Relaxed structures from a DFT study of these cases:
- interstitial Cl in HfAl (Cmcm)
- off-center Cl on Hf's site in HfAl (Cmcm)
- off-center Cl on Al's site in HfAl (Cmcm)
- Cl at a vacancy of Al near Al on Hf's site in HfAl (Cmcm)

They can include metastable forms and reference structures, such as a clean host or a free molecule. Learned potentials proposed many of the starting structures, and made any amorphous part.

A periodic cell (Al96ClHf95), relaxed in r2SCAN:
192
Lattice="9.7542 10.8197 8.542 -9.7542 -10.8197 8.542 9.7542 -10.8197 -8.542" pbc="T T T"
Hf 6.525 -12.576 -5.374
Hf 11.379 -7.155 -5.359
Al 8.135 -10.048 -5.34
Hf 8.122 -7.162 -5.32
Hf 4.885 -14.479 -3.216
Al 4.909 -11.583 -3.218
Al 8.114 -11.57 -3.205
Hf 9.75 -9.054 -3.2
Hf 6.507 -9.041 -3.204
Al 6.475 -6.16 -3.195
Al 9.768 -6.164 -3.203
Al 12.978 -6.162 -3.206
Al 3.267 -15.471 -1.069
Hf 3.278 -12.597 -1.103
Hf 6.509 -12.586 -1.065
Al 1.662 -10.088 -1.065
Al 4.889 -10.065 -1.081
Al 8.123 -10.053 -1.065
Hf 1.66 -7.233 -1.135
Hf 4.851 -7.16 -1.082
Hf 8.122 -7.162 -1.07
Hf 11.384 -7.166 -1.057
Al 9.756 -4.648 -1.069
Al 12.997 -4.646 -1.068
Hf 6.489 -1.759 -1.065
Hf 9.751 -1.767 -1.056
Hf 13.002 -1.762 -1.075
Hf 3.239 -1.745 -1.052
Hf 1.625 -17.975 -1.048
Al 3.064 -4.625 -1.028
Al 6.514 -4.643 -1.049
Hf 16.279 -1.756 -1.033
Hf 0.002 -19.85 1.068
Al -0.031 -16.978 1.068
Al 3.298 -16.992 1.068
Hf 1.632 -14.493 1.068
Hf 4.901 -14.467 1.068
Al 1.718 -11.642 1.068
Al 4.87 -11.589 1.068
Al 8.134 -11.574 1.068
Hf 0.007 -9.325 1.068
Hf 3.291 -9.094 1.068
Hf 6.486 -9.062 1.068
Hf 9.756 -9.048 1.068
Cl 0.178 -6.887 1.068
Al 3.367 -6.198 1.068
Al 6.488 -6.165 1.068
Al 9.75 -6.169 1.068
Al 13.023 -6.165 1.068
Hf 4.802 -3.65 1.068
Hf 8.143 -3.639 1.068
Hf 11.376 -3.648 1.068
Hf 14.606 -3.616 1.068
Al 1.624 -3.313 1.068
Al 4.874 -0.754 1.068
Al 8.12 -0.752 1.068
Al 11.384 -0.756 1.068
Al 1.604 -0.67 1.068
Al 14.611 -0.744 1.068
Al 17.922 -0.749 1.068
Hf -1.592 -7.113 3.071
Al -3.278 -15.465 3.218
Al -0.008 -15.457 3.205
Al 3.267 -15.471 3.204
Hf -3.273 -12.591 3.234
Hf -0.003 -12.561 3.165
Hf 3.278 -12.597 3.238
Hf 6.509 -12.586 3.2
Al 1.662 -10.088 3.2
Al 4.889 -10.065 3.216
Al 8.123 -10.053 3.2
Al -1.656 -10.046 3.201
Hf 4.851 -7.16 3.218
Hf 8.122 -7.162 3.205
Hf 11.384 -7.166 3.192
Al -3.254 -4.642 3.178
Al 0.172 -4.6 3.169
Al 3.064 -4.625 3.164
Al 6.514 -4.643 3.185
Al 9.756 -4.648 3.205
Al 12.997 -4.646 3.204
Hf 6.489 -1.759 3.201
Hf 9.751 -1.767 3.191
Hf 13.002 -1.762 3.21
Hf 0.004 -1.735 3.216
Hf 3.239 -1.745 3.187
Al 1.623 0.78 3.218
Al 4.876 0.769 3.203
Al 8.132 0.761 3.214
Al 11.367 0.769 3.207
Al 14.636 0.761 3.202
Hf 8.131 3.636 3.185
Hf 14.637 3.64 3.182
Hf 4.897 3.658 3.245
Hf 11.365 3.668 3.242
Hf 1.66 -7.233 3.27
Hf -1.633 -14.47 5.344
Hf 1.626 -14.465 5.336
Al -4.898 -11.577 5.346
Al -1.616 -11.578 5.336
Al 1.606 -11.585 5.342
Al 8.114 -11.57 5.341
Hf -3.256 -9.051 5.329
Hf 3.25 -9.055 5.344
Hf 9.75 -9.054 5.335
Hf 0.004 -9.043 5.311
Hf 6.507 -9.041 5.34
Al -3.182 -6.17 5.303
Al -0.038 -6.16 5.305
Al 3.272 -6.154 5.349
Al 6.475 -6.16 5.331
Al 9.768 -6.164 5.338
Al 12.978 -6.162 5.342
Hf 8.121 -3.65 5.333
Hf -1.585 -3.631 5.293
Hf 4.84 -3.646 5.282
Hf 11.38 -3.645 5.342
Al 1.637 -0.757 5.343
Al 4.856 -0.757 5.332
Al 8.139 -0.759 5.341
Al 11.36 -0.766 5.336
Hf 3.254 1.773 5.34
Hf 6.499 1.769 5.348
Hf 13.004 1.764 5.334
Al 13.027 4.665 5.329
Hf -4.915 -14.466 5.396
Hf 4.885 -14.479 5.352
Al 4.909 -11.583 5.354
Hf 1.619 -3.644 5.448
Hf 9.758 1.777 5.367
Al 6.573 4.65 5.374
Al 9.716 4.66 5.373
Hf -4.858 -7.162 7.433
Hf 1.611 -7.152 7.436
Hf 6.482 -1.771 7.444
Hf 4.859 3.642 7.433
Al -4.878 -10.051 7.475
Al -1.622 -10.059 7.464
Al 1.613 -10.051 7.471
Al 4.881 -10.058 7.475
Al -8.132 -10.04 7.459
Al 8.135 -10.048 7.475
Hf -1.624 -7.184 7.492
Hf 4.883 -7.18 7.496
Hf 8.122 -7.162 7.456
Al -3.222 -4.65 7.452
Al -0.045 -4.659 7.483
Al 3.289 -4.654 7.486
Al 6.476 -4.646 7.46
Al 9.746 -4.637 7.473
Hf -0.006 -1.761 7.466
Hf 3.252 -1.763 7.488
Hf 9.751 -1.741 7.513
Al 1.625 0.766 7.474
Al 4.87 0.755 7.475
Al 8.099 0.774 7.477
Al 6.5 6.178 7.5
Al 9.927 6.22 7.508
Hf 9.758 9.085 7.461
Hf 8.162 3.707 7.606
Hf -3.243 -9.056 9.61
Hf -0.012 -9.059 9.61
Hf 3.25 -9.058 9.61
Hf 6.503 -9.059 9.61
Hf -6.506 -9.05 9.61
Al -3.268 -6.167 9.61
Al 0.015 -6.173 9.61
Al 3.224 -6.179 9.61
Al 6.522 -6.163 9.61
Hf 1.625 -3.657 9.61
Hf -1.641 -3.643 9.61
Hf 4.881 -3.647 9.61
Hf 8.113 -3.647 9.61
Al 1.612 -0.759 9.61
Al 4.892 -0.76 9.61
Al 8.037 -0.796 9.61
Hf 3.248 1.761 9.61
Hf 6.488 1.766 9.61
Al 6.364 4.669 9.61
Hf 8.176 7.171 9.61
Al -0.045 -4.659 11.737
Al 3.289 -4.654 11.733
Hf 3.252 -1.763 11.731
Al 1.625 0.766 11.746
Al 4.87 0.755 11.745
Al -3.222 -4.65 11.768
Hf -0.006 -1.761 11.753
Hf 4.859 3.642 11.787
Hf 1.619 -3.644 13.771
Hf -1.585 -3.631 13.927
Al 1.637 -0.757 13.876
Hf 3.254 1.773 13.88
